compound	system	method	remark	result
RuCl2* → RuCl* + Cl* on Ru/Si-terminated RuSi(110) with the CsCl structure	-	optB88-vdW//rev-vdW-DF2	this method puts whole depositions too far uphill	reaction energy for separately adsorbed reactants and products 0.55 eV
splitting of C2H4* into 2 CH2* on the silicon-terminated (210) plane of TiSi (b the shortest axis, a the longest)	-	optB88-vdW//rev-vdW-DF2	not checked against measurements	reaction energy for separately adsorbed reactants and products -0.30 eV
the reaction C2H5* → CH3* + CH2* on Si-terminated C54-TiSi2(111)	-	RPBE//rev-vdW-DF2	not checked against measurements	reaction energy for separately adsorbed reactants and products 0.46 eV
the reaction CH3N(CH3)CH2CHN(CH3)CH3* → CH3N(CH3)CHCHN(CH3)CH3* + H* on Co(0001)	-	rev-vdW-DF2	not checked against measurements	reaction energy for separately adsorbed reactants and products -0.29 eV
SiF3* dissociation to SiF2* + F* at the (111) surface of molybdenum	-	optB88-vdW//rev-vdW-DF2	not checked against measurements	reaction energy for separately adsorbed reactants and products -0.01 eV
O2* → 2 O* on CO-precovered Rh(111) (6.0 CO/nm²)	supercell area of 1.01 nm²	r²SCAN+rVV10//rev-vdW-DF2	not checked against measurements; the slab's lower magnetic state isn't used	reaction energy for separately adsorbed reactants and products -2.43 eV
SiH2I2_ads → SiHI2_ads + H_ads on silicon-terminated Mo3Si(110)	-	optB88-vdW//rev-vdW-DF2	not checked against measurements	reaction energy for separately adsorbed reactants and products -0.24 eV
reaction TiCpCl2* + AlH(CH3)2Cl* → TiHCpCl2* + Al(CH3)2Cl* on Al-terminated γ-TiAl(110)	-	rev-vdW-DF2	this method puts whole depositions too far uphill; a bond is so stretched that an adsorbate may be little more than its pieces	reaction energy for separately adsorbed reactants and products -0.22 eV
*SiIN(C(CH3)(NCH3))(CH3) → *Me-amd + *SiI on CoSi(100) (Co/Si-term.)	Me-amd: N,N'-dimethylacetamidinate	r²SCAN+rVV10//rev-vdW-DF2	not checked against measurements; an adsorbate has partly split; close to its periodic image, so may depend on the cell's size; the slab's lower magnetic state isn't used	reaction energy for separately adsorbed reactants and products -0.46 eV
the reaction CH2C* + O* → CHC* + OH* on Ru(10-15)	-	RPBE//rev-vdW-DF2	not checked against measurements	reaction energy for separately adsorbed reactants and products -0.15 eV
elementary step SiBrI3* → SiBrI2* + I* on Si-terminated MoSi2(10-11) (hexagonal phase)	-	optB88-vdW//rev-vdW-DF2	not checked against measurements; the surface itself rearranges	reaction energy for separately adsorbed reactants and products -1.39 eV
MgAl2O4 (amorphous)	reaction Mg-O + H2O → Mg-OH + H-O of one molecule with one Mg-O bond, lowest obtained in a survey of bonds of the same type	PBE0-D3(BJ) on r²SCAN+rVV10 geometries	the same calculation in r2SCAN+rVV10 missed its lab check on reaction energies; a learned potential made the glass; the search is unsure in glasses with a metal; includes a lasting rearrangement of the glass	ΔE_rxn (vs. free molecule + empty glass, negative = favourable) -0.87 eV
HCOOH + Cl → HCOO + HCl reaction with all species adsorbed on Cu(111)	-	optB88-vdW//rev-vdW-DF2	not checked against measurements	reaction energy for separately adsorbed reactants and products 0.70 eV
amorphous Al2O3 with 7.2 OH/nm²	reaction AsH3 → AsH2* + H*, surface cell area 1.11 nm²	rev-vdW-DF2//r²SCAN+rVV10	not checked against measurements; one patch of a glass that a learned potential made; the slab has a lower form	reaction energy before product desorption, relative to the separated reactants 1.26 eV
amorphous Si3N4 with 4.3 NH2 and 4.3 NH per nm²	reaction Mo(C6H6)2 → Mo(C6H6)* + C6H6 at a full inhibitor layer of acetic acid (bound by AcOH + NH2* → C2H3O2* + NH3; 4.3 per nm²), 1.16 nm² cell	r²SCAN+rVV10	not checked against measurements; a structure isn't fully relaxed; its edge-sharing tetrahedra may be unusually reactive; one patch of a glass that a learned potential made; the slab has a lower form	overall reaction energy, separated reactants to separated products 1.25 eV
N2H4* dissociation to 2 NH2* on W(110)	-	rev-vdW-DF2	not checked against measurements	reaction energy for separately adsorbed reactants and products -2.76 eV